HSE run on NiMgPbO4 (space group Imma, No. 74) finished: computed Eg = 1.95 eV